Calculations on LaZr8 (I4/mmm) with PBEsol yield a bulk modulus of 82 GPa.